Calculated properties

At the r²SCAN level, MgZnS2 in Pna2_1 shows an electron effective mass for density of states calculations of 0.25 m₀, a hole density-of-states effective mass of 3.07 m₀, a smallest splitting between the lowest and next conduction bands near the conduction band minimum of 0.85 eV, an effective electron mass m_n* in the direction of lowest mass of 0.24 m₀, an electron effective mass in the heaviest direction of 0.27 m₀ and an energy separation between the CBM and the opposite-spin conduction band edge of 0.00 eV. According to HSEsol, MgCd2O3 in P-3m1 has a theoretical minimum vertical gap between the valence and conduction bands of 2.15 eV, a theoretical E_gap with SO coupling of 2.11 eV, a volumetric mass density of 7.17 g/cm³ and an energy above the lowest-energy combination of other phases of 50 meV per atom. According to r²SCAN, Sc6WO12(0001) surface in R-3 has an IP of 7.06 eV. At the r²SCAN level, the (021) surface of Sc4N in C2/c shows an E_surf of 1.42 J/m2. At the r²SCAN level, La2InO2(103) surface in I4/mmm shows an IP of 2.92 eV. According to r²SCAN, ErMnSi(101) surface in Pnma (remark: on (101), with the saddle 0.78 eV below the gas) has a DFT-r2SCAN reaction barrier for H2O dissociation starting from the free molecule and clean surface of 0.00 eV. According to r²SCAN, Ti5CoSb2(110) surface in I4/mcm has an E_surf of 1.21 J/m2. According to the study of a defect (r2SCAN+rVV10, against HSE06's band edges), interstitial H in In4AsP3 in P-43m has a defect formation energy (DFE) with E_F at the center of the band gap, under defect-favoring growth conditions of 1.47 eV.